Calculated properties

Co diffusion along the coincidence interface of Cu(111) with C-terminated 3C-SiC(-1-1-1), commensurate 13:9 interface supercell, rotated 13.9°, SiC strained -1.4%/-1.4% by r2SCAN (remark: this method missed its lab check; an idealized interface) → E(substitutional Co) − E(most stable Co state there) 0.00 eV, energy of the Co_Cu–V_Cu pair relative to the most stable Co state there 0.58 eV